Computed values

compound; symmetry; case; theory; calculated band gap [eV]
Ti3Ir2NiIn2Al; Amm2; -; DFT (PBEsol); 0.00
tetragonal Ga2GeTe (1 1 0); I-42d; d_slab = 12.6 Å; HISS; 1.32
tetragonal Cu2ScY (1 1 0); P4/mmm; d_slab = 9.4 Å; HISS; 0.00
tetragonal Sn2Nb2ZrHf (1 0 0); I4mm; d_slab = 8.0 Å; HSE06 hybrid DFT; 0.00